DFT results

C20H12FeN8Pd (space group P-1), 57Fe Mössbauer resonance; r²SCAN+rVV10; isomer shift against α-iron (Fe): 0.24 mm/s; quadrupole splitting (Fe): -0.38 mm/s; field gradient Vzz (Fe): -2.30 ×10²¹ V/m²; field gradient's asymmetry (Fe): 0.18
La2YFeBi (space group P4/mmm), 57Fe Mössbauer spectrum; r²SCAN+rVV10; isomer shift against α-iron (Fe): -0.36 mm/s; quadrupole splitting (Fe): -1.61 mm/s; field gradient Vzz (Fe): -9.66 ×10²¹ V/m²; field gradient's asymmetry (Fe): 0.00
C14H14Au2Cl2FeO2 (space group P-1), 57Fe Mössbauer resonance; r²SCAN+rVV10; isomer shift against α-iron (Fe): 0.40 mm/s; quadrupole splitting (Fe): 1.57 mm/s; field gradient Vzz (Fe): 8.84 ×10²¹ V/m²; field gradient's asymmetry (Fe): 0.64
Ta2FeNi (space group Amm2), 57Fe Mössbauer spectrum; r2SCAN; isomer shift against α-iron (Fe): -0.39 mm/s; quadrupole splitting (Fe): 0.85 mm/s; field gradient Vzz (Fe): 4.93 ×10²¹ V/m²; field gradient's asymmetry (Fe): 0.49
C24H16FeN10Se2 (space group P-1), 57Fe Mössbauer spectrum; r²SCAN+rVV10; isomer shift against α-iron (Fe): 0.35 mm/s; quadrupole splitting (Fe): -0.50 mm/s; field gradient Vzz (Fe): -2.88 ×10²¹ V/m²; field gradient's asymmetry (Fe): 0.48
Al9FeLa (space group P6_3/mmc), 57Fe Mössbauer resonance; r2SCAN; isomer shift against α-iron (Fe): 0.05 mm/s; quadrupole splitting (Fe): -0.32 mm/s; field gradient Vzz (Fe): -1.92 ×10²¹ V/m²; field gradient's asymmetry (Fe): 0.00
FeTl2F6 (space group P-1), 57Fe Mössbauer resonance; r2SCAN; isomer shift against α-iron (Fe): 0.55 mm/s; quadrupole splitting (Fe): 0.34 mm/s; field gradient Vzz (Fe): 1.82 ×10²¹ V/m²; field gradient's asymmetry (Fe): 0.82; spin moment in atomic sphere (Fe): 3.94 μB
C12H8FeN4S2 (space group C2/c), 57Fe Mössbauer spectrum; r²SCAN+rVV10; isomer shift against α-iron (Fe): 0.40 mm/s; quadrupole splitting (Fe): 1.01 mm/s; field gradient Vzz (Fe): 6.03 ×10²¹ V/m²; field gradient's asymmetry (Fe): 0.19
FeAsTe (space group P2_1/c), 57Fe Mössbauer resonance; r2SCAN; isomer shift against α-iron (Fe): 0.33 mm/s; quadrupole splitting (Fe): 0.68 mm/s; field gradient Vzz (Fe): 3.72 ×10²¹ V/m²; field gradient's asymmetry (Fe): 0.76
AlFeH3 (space group Cmcm), 57Fe Mössbauer resonance; r²SCAN+rVV10; isomer shift against α-iron (Fe): 0.10 mm/s; quadrupole splitting (Fe): 0.81 mm/s; field gradient Vzz (Fe): 4.82 ×10²¹ V/m²; field gradient's asymmetry (Fe): 0.25
ScFePH (space group P4/nmm), 57Fe Mössbauer spectrum; r2SCAN; isomer shift against α-iron (Fe): 0.33 mm/s; quadrupole splitting (Fe): 0.44 mm/s; field gradient Vzz (Fe): 2.67 ×10²¹ V/m²; field gradient's asymmetry (Fe): 0.00; spin moment in atomic sphere (Fe): 2.71 μB